According to harmonic transition-state theory on r2SCAN+rVV10//rev-vdW-DF2, CH<sub>3</sub>C(C)CC(CH<sub>3</sub>)CHO* + O* → CH<sub>3</sub>C(C)CC(CH<sub>3</sub>)CO* + OH* on Ru(10-11) (remark: the same calculation in rev-vdW-DF2 missed its lab check on barriers; a lower path, on which other bonds change too, may exist) has a log10 of the forward rate constant in s⁻¹ (200 °C, per site at unit coverages) of -1.9, a log10 of the forward rate constant in s⁻¹ (300 °C, per site at unit coverages) of 0.8, a log10 of the forward rate constant in s⁻¹ (400 °C, per site at unit coverages) of 2.7 and a log10 of the backward rate constant in s⁻¹ (300 °C, per site at unit coverages) of 0.9.
At the harmonic transition-state theory on optB88-vdW//rev-vdW-DF2 level, the reaction MoO2(acac)2* → MoO(acac)2* + O* on Mo(321) (acac: acetylacetonate) (remark: the same calculation in rev-vdW-DF2 missed its lab check on barriers; the barrier may be far too high, as the path may not begin at the reactant's lowest pose) shows a log10 of the forward rate constant in s⁻¹ (200 °C) of -1.5, a log10 of the forward rate constant in s⁻¹ (300 °C) of 1.0, a log10 of the forward rate constant in s⁻¹ (400 °C) of 2.8, a log10 of the backward rate constant in s⁻¹ (300 °C, per site at unit coverages) of -12.5 and a log10 of the reaction probability per collision from the gas (300 °C) of 0.0.
At the harmonic transition-state theory on optB88-vdW//rev-vdW-DF2 level, B–O bond scission of BO* to B* + O* over Ir(211) (remark: the same calculation in rev-vdW-DF2 missed its lab check on barriers; the barrier may be too low, as DFT didn't follow the whole path) shows a log10 of the forward rate constant in s⁻¹ (200 °C) of -3.7, a log10 of the forward rate constant in s⁻¹ (300 °C) of -0.9, a log10 of the forward rate constant in s⁻¹ (400 °C) of 1.1 and a log10 of the backward rate constant in s⁻¹ (300 °C, per site at unit coverages) of 1.9.
At the harmonic transition-state theory on r2SCAN+rVV10//rev-vdW-DF2 level, the reaction cyclo[CH(O)CHCH2CH2CHCH]* → chd* + O* on Rh(211) (chd: 1,3-cyclohexadiene) (remark: the same calculation in rev-vdW-DF2 missed its lab check on barriers; the slab's lower magnetic state isn't used) shows a log10 of the forward rate constant in s⁻¹ (200 °C) of 8.4, a log10 of the forward rate constant in s⁻¹ (300 °C) of 9.2, a log10 of the forward rate constant in s⁻¹ (400 °C) of 9.8 and a log10 of the backward rate constant in s⁻¹ (300 °C, per site at unit coverages) of -4.0.